Q: What does r²SCAN give for TiNb6Au (space group Amm2)?
A: The Vzz(Ti) is -0.75 ×10²¹ V/m², the ηQ(Ti) is 0.66, the absolute value of eQV_zz/h at the titanium nucleus is 4.49 MHz and the highest ν_NQR(Ti) is 0.917 MHz.

Q: What does r2SCAN+rVV10 give for orthorhombic K2Li4BiSb (space group Pmm2, no. 25)?
A: The Vzz(Bi) is 19.4 ×10²¹ V/m², the ηQ(Bi) is 0.52, the absolute value of eQV_zz/h at the bismuth nucleus is 198 MHz, the highest ν_NQR(Bi) is 32.3 MHz, the Vzz(Sb) is 7.48 ×10²¹ V/m² and the ηQ(Sb) is 0.33.

Task: estimate the r²SCAN result for TaNbFe4 (space group F-43m).
Answer: Vzz(Ta) 0.00 ×10²¹ V/m², Vzz(Nb) 0.00 ×10²¹ V/m², Vzz(Fe) -4.12 ×10²¹ V/m² and ηQ(Fe) 0.00

Q: What does r²SCAN give for tetragonal SrScAu (space group P4/nmm, no. 129)?
A: The Vzz(Sr) is -1.04 ×10²¹ V/m², the ηQ(Sr) is 0.00, the absolute value of eQV_zz/h at the strontium nucleus is 7.68 MHz, the highest ν_NQR(Sr) is 1.28 MHz, the Vzz(Sc) is 1.17 ×10²¹ V/m² and the ηQ(Sc) is 0.00.

Q: What does r2SCAN+rVV10 give for monoclinic NpSbBr6 (space group C2, no. 5)?
A: The Vzz(Sb) is -0.83 ×10²¹ V/m², the ηQ(Sb) is 0.39, the absolute value of eQV_zz/h at the antimony nucleus is 10.9 MHz and the highest ν_NQR(Sb) is 3.17 MHz.

Q: What does r2SCAN+rVV10 give for tetragonal AgGaI4 (space group I-4, no. 82)?
A: The Vzz(Ag) is 0.70 ×10²¹ V/m², the ηQ(Ag) is 0.00, the Vzz(Ga) is 0.70 ×10²¹ V/m², the ηQ(Ga) is 0.00, the absolute value of eQV_zz/h at the gallium nucleus is 2.88 MHz and the highest ν_NQR(Ga) is 1.44 MHz.

Q: What does r²SCAN give for rhombohedral La6CoRh2Pd (space group R3, no. 146)?
A: The Vzz(Co) is -2.10 ×10²¹ V/m², the ηQ(Co) is 0.00, the absolute value of eQV_zz/h at the cobalt nucleus is 21.4 MHz, the highest ν_NQR(Co) is 4.58 MHz, the Vzz(Pd) is -6.43 ×10²¹ V/m² and the ηQ(Pd) is 0.00.

Q: What does r²SCAN give for ScFeCoB2 (space group I-4m2)?
A: The Vzz(Co) is 2.13 ×10²¹ V/m², the ηQ(Co) is 0.00, the absolute value of eQV_zz/h at the cobalt nucleus is 21.6 MHz, the highest ν_NQR(Co) is 4.63 MHz, the Vzz(B) is 0.19 ×10²¹ V/m² and the ηQ(B) is 0.94.

Q: What does r²SCAN give for Rb4Sr3UO8 (space group R-3m)?
A: The Vzz(Sr) is 14.5 ×10²¹ V/m², the ηQ(Sr) is 0.64, the absolute value of eQV_zz/h at the strontium nucleus is 107 MHz, the highest ν_NQR(Sr) is 17.2 MHz, the Vzz(U) is 25.8 ×10²¹ V/m² and the ηQ(U) is 0.00.

Q: What does r²SCAN give for cubic Li4Al3Ge3O12I (space group P-43n, no. 218)?
A: The Vzz(Li) is 0.102 ×10²¹ V/m², the ηQ(Li) is 0.00, the absolute value of eQV_zz/h at the lithium nucleus is 0.099 MHz, the highest ν_NQR(Li) is 0.049 MHz, the Vzz(Al) is 0.177 ×10²¹ V/m² and the ηQ(Al) is 0.00.

Q: What does r2SCAN+rVV10 give for rhombohedral HfHTeBr (space group R3m, no. 160)?
A: The Vzz(Hf) is 3.47 ×10²¹ V/m², the ηQ(Hf) is 0.00, the absolute value of eQV_zz/h at the hafnium nucleus is 283 MHz, the highest ν_NQR(Hf) is 60.6 MHz, the Vzz(H) is -0.55 ×10²¹ V/m² and the ηQ(H) is 0.00.

Task: estimate the r2SCAN+rVV10 result for monoclinic Ca2CeThP4 (space group P2/m, no. 10).
Answer: Vzz(Th) 9.92 ×10²¹ V/m², ηQ(Th) 0.07, absolute value of eQV_zz/h at the thorium nucleus 746 MHz and highest ν_NQR(Th) 223 MHz

Task: estimate the r²SCAN result for CsLiMnS2 (space group I-4m2).
Answer: Vzz(S) 3.52 ×10²¹ V/m², ηQ(S) 0.55, absolute value of eQV_zz/h at the sulfur nucleus 5.90 MHz and highest ν_NQR(S) 3.10 MHz

Task: estimate the r²SCAN result for Ba2Pt4GeAs3 (space group P-4m2).
Answer: Vzz(Ba) 1.68 ×10²¹ V/m², ηQ(Ba) 0.33, absolute value of eQV_zz/h at the barium nucleus 9.58 MHz, highest ν_NQR(Ba) 4.87 MHz, Vzz(Ge) -10.1 ×10²¹ V/m² and ηQ(Ge) 0.00

Q: What does r²SCAN give for orthorhombic BaV2O5(SeO3) (space group Pnma, no. 62)?
A: The Vzz(Ba) is 3.75 ×10²¹ V/m², the ηQ(Ba) is 0.77, the absolute value of eQV_zz/h at the barium nucleus is 21.4 MHz, the highest ν_NQR(Ba) is 11.7 MHz, the Vzz(Se) is -36.6 ×10²¹ V/m² and the ηQ(Se) is 0.25.

Task: estimate the r²SCAN result for Y3WB7 (space group Cmcm).
Answer: Vzz(W) 22.4 ×10²¹ V/m² and ηQ(W) 0.13

Task: estimate the r²SCAN result for Hf4FeSi (space group P4/mcc).
Answer: Vzz(Hf) 10.3 ×10²¹ V/m², ηQ(Hf) 0.48, absolute value of eQV_zz/h at the hafnium nucleus 836 MHz, highest ν_NQR(Hf) 175 MHz, Vzz(Fe) -2.93 ×10²¹ V/m² and ηQ(Fe) 0.00

Q: What does r²SCAN give for orthorhombic Ba3AgIn2 (space group Cmmm, no. 65)?
A: The Vzz(Ag) is 3.61 ×10²¹ V/m², the ηQ(Ag) is 0.72, the Vzz(In) is -2.79 ×10²¹ V/m², the ηQ(In) is 0.05, the absolute value of eQV_zz/h at the indium nucleus is 52.2 MHz and the highest ν_NQR(In) is 8.69 MHz.

Task: estimate the r2SCAN+U result for Li2SrNpF8 (space group C2).
Answer: Vzz(Sr) -3.64 ×10²¹ V/m², ηQ(Sr) 0.25, absolute value of eQV_zz/h at the strontium nucleus 26.9 MHz and highest ν_NQR(Sr) 4.46 MHz

Task: estimate the r2SCAN+rVV10 result for monoclinic Rb2Y2PaSe6 (space group C2/m, no. 12).
Answer: Vzz(Rb) -4.44 ×10²¹ V/m², ηQ(Rb) 0.05, absolute value of eQV_zz/h at the rubidium nucleus 14.3 MHz, highest ν_NQR(Rb) 7.16 MHz, Vzz(Y) 1.44 ×10²¹ V/m² and ηQ(Y) 0.21

Task: estimate the r²SCAN result for orthorhombic YAu2Si (space group Cmcm, no. 63).
Answer: Vzz(Y) -1.81 ×10²¹ V/m², ηQ(Y) 0.88, Vzz(Si) 2.60 ×10²¹ V/m² and ηQ(Si) 0.89

Q: What does r²SCAN give for monoclinic Mg8Ag2Sn (space group C2/m, no. 12)?
A: The Vzz(Ag) is -5.43 ×10²¹ V/m², the ηQ(Ag) is 0.76, the Vzz(Sn) is 11.2 ×10²¹ V/m² and the ηQ(Sn) is 0.28.

Task: estimate the r²SCAN result for orthorhombic La3Ga3Ge2 (space group Cmcm, no. 63).
Answer: Vzz(Ge) -9.16 ×10²¹ V/m², ηQ(Ge) 0.39, absolute value of eQV_zz/h at the germanium nucleus 43.4 MHz and highest ν_NQR(Ge) 7.14 MHz

Task: estimate the r²SCAN result for tetragonal LaRhP (space group I4_1md, no. 109).
Answer: Vzz(La) 2.92 ×10²¹ V/m², ηQ(La) 0.77, absolute value of eQV_zz/h at the lanthanum nucleus 14.6 MHz, highest ν_NQR(La) 2.92 MHz, Vzz(Rh) 15.1 ×10²¹ V/m² and ηQ(Rh) 0.12

Task: estimate the r2SCAN+U result for monoclinic YCrO3 (space group C2/c, no. 15).
Answer: Vzz(Y) -8.46 ×10²¹ V/m² and ηQ(Y) 0.87

Q: What does r2SCAN+rVV10 give for La3MgO (space group Pmmm)?
A: The Vzz(Mg) is 1.37 ×10²¹ V/m², the ηQ(Mg) is 0.57, the absolute value of eQV_zz/h at the magnesium nucleus is 6.59 MHz, the highest ν_NQR(Mg) is 1.87 MHz, the Vzz(O) is -2.34 ×10²¹ V/m² and the ηQ(O) is 0.30.

Q: What does r²SCAN give for HfTi3Rh2 (space group P4mm)?
A: The Vzz(Hf) is 4.76 ×10²¹ V/m², the ηQ(Hf) is 0.00, the absolute value of eQV_zz/h at the hafnium nucleus is 388 MHz and the highest ν_NQR(Hf) is 83.2 MHz.

Task: estimate the r²SCAN result for orthorhombic Ca3Cu9Ga2 (space group Immm, no. 71).
Answer: Vzz(Ga) 9.76 ×10²¹ V/m², ηQ(Ga) 0.11, absolute value of eQV_zz/h at the gallium nucleus 40.3 MHz and highest ν_NQR(Ga) 20.2 MHz

Q: What does r²SCAN give for cubic HfMn3Rh4 (space group Im-3m, no. 229)?
A: The Vzz(Hf) is 0.00 ×10²¹ V/m², the Vzz(Mn) is 0.35 ×10²¹ V/m², the ηQ(Mn) is 0.00, the absolute value of eQV_zz/h at the manganese nucleus is 2.79 MHz, the highest ν_NQR(Mn) is 0.837 MHz and the Vzz(Rh) is 6.77 ×10²¹ V/m².

Q: What does r²SCAN give for Co4GeN (space group C2/c)?
A: The Vzz(Ge) is 7.43 ×10²¹ V/m², the ηQ(Ge) is 0.25, the absolute value of eQV_zz/h at the germanium nucleus is 35.2 MHz, the highest ν_NQR(Ge) is 5.84 MHz, the Vzz(N) is -1.15 ×10²¹ V/m² and the ηQ(N) is 0.59.

Task: estimate the r²SCAN result for tetragonal YAu2GaAl (space group P4/nmm, no. 129).
Answer: Vzz(Al) -0.30 ×10²¹ V/m², ηQ(Al) 0.00, absolute value of eQV_zz/h at the aluminum nucleus 1.07 MHz and highest ν_NQR(Al) 0.322 MHz

Q: What does r²SCAN give for orthorhombic CaLaGaGe (space group Amm2, no. 38)?
A: The Vzz(Ca) is -1.26 ×10²¹ V/m², the ηQ(Ca) is 0.15, the absolute value of eQV_zz/h at the calcium nucleus is 1.24 MHz, the highest ν_NQR(Ca) is 0.265 MHz, the Vzz(La) is 1.84 ×10²¹ V/m² and the ηQ(La) is 0.52.